First-principles data

crystal  space group  theory  result
C15Cr5La12  No. 189  DFT (r2SCAN)  mean Bader atomic volume of lanthanum 21.8 Å^3; mean Bader atomic volume of chromium 14.6 Å^3; mean Bader atomic volume of carbon 15.7 Å^3
B2Ca3N4  No. 12  DFT (r2SCAN)  mean Bader atomic volume of calcium 12.5 Å^3; mean Bader atomic volume of boron 3.3 Å^3; mean Bader atomic volume of nitrogen 20.2 Å^3
AuBaTe3Y  No. 62  r2SCAN+rVV10  mean Bader atomic volume of barium 27.9 Å^3; mean Bader atomic volume of yttrium 16.2 Å^3; mean Bader atomic volume of gold 25.9 Å^3; mean Bader atomic volume of tellurium 40.0 Å^3
PtRu2(NH3)10Cl10  C2/m  r2SCAN+rVV10  mean Bader atomic volume of platinum 14.2 Å^3; mean Bader atomic volume of ruthenium 13.1 Å^3; mean Bader atomic volume of nitrogen 14.0 Å^3; mean Bader atomic volume of hydrogen 3.4 Å^3; mean Bader atomic volume of chlorine 29.1 Å^3
Br6GeSnTl2  No. 14  r2SCAN+rVV10  mean Bader atomic volume of thallium 31.4 Å^3; mean Bader atomic volume of tin 22.6 Å^3; mean Bader atomic volume of germanium 17.4 Å^3; mean Bader atomic volume of bromine 36.4 Å^3
Rb2S5  P212121  r2SCAN+rVV10  mean Bader atomic volume of rubidium 26.8 Å^3; mean Bader atomic volume of sulfur 28.1 Å^3
O8V3Zn  No. 45  r2SCAN+U  mean Bader atomic volume of zinc 8.8 Å^3; mean Bader atomic volume of vanadium 7.3 Å^3; mean Bader atomic volume of oxygen 14.4 Å^3
In3Nb12Ni  No. 47  DFT (r2SCAN)  mean Bader atomic volume of niobium 17.6 Å^3; mean Bader atomic volume of nickel 16.6 Å^3; mean Bader atomic volume of indium 20.6 Å^3
As2SrZr  No. 166  r2SCAN+rVV10  mean Bader atomic volume of strontium 18.8 Å^3; mean Bader atomic volume of zirconium 14.7 Å^3; mean Bader atomic volume of arsenic 32.6 Å^3
BiCd2Cl8Na  No. 10  r2SCAN+rVV10  mean Bader atomic volume of sodium 8.8 Å^3; mean Bader atomic volume of bismuth 20.3 Å^3; mean Bader atomic volume of cadmium 16.1 Å^3; mean Bader atomic volume of chlorine 30.9 Å^3
C26H20MnN10O4S2  No. 2  r2SCAN+rVV10  mean Bader atomic volume of manganese 10.2 Å^3; mean Bader atomic volume of carbon 9.6 Å^3; mean Bader atomic volume of oxygen 15.9 Å^3; mean Bader atomic volume of nitrogen 16.0 Å^3; mean Bader atomic volume of hydrogen 5.3 Å^3; mean Bader atomic volume of sulfur 32.6 Å^3
CrHfMn  No. 6  DFT (r2SCAN)  mean Bader atomic volume of hafnium 15.7 Å^3; mean Bader atomic volume of chromium 15.7 Å^3; mean Bader atomic volume of manganese 16.3 Å^3
YNiGa2Al2  Cmcm  DFT (r2SCAN)  mean Bader atomic volume of yttrium 15.7 Å^3; mean Bader atomic volume of nickel 25.1 Å^3; mean Bader atomic volume of gallium 20.4 Å^3; mean Bader atomic volume of aluminum 10.1 Å^3
Pd3SiSr  No. 129  DFT (r2SCAN)  mean Bader atomic volume of strontium 17.4 Å^3; mean Bader atomic volume of palladium 21.1 Å^3; mean Bader atomic volume of silicon 14.0 Å^3
C6H14I4N2O2Zn  No. 2  r2SCAN+rVV10  mean Bader atomic volume of nitrogen 12.6 Å^3; mean Bader atomic volume of hydrogen 3.8 Å^3; mean Bader atomic volume of zinc 15.3 Å^3; mean Bader atomic volume of carbon 10.9 Å^3; mean Bader atomic volume of oxygen 20.0 Å^3; mean Bader atomic volume of iodine 50.8 Å^3
Ir3ScTi2  No. 123  DFT (r2SCAN)  mean Bader atomic volume of scandium 10.1 Å^3; mean Bader atomic volume of titanium 8.7 Å^3; mean Bader atomic volume of iridium 21.9 Å^3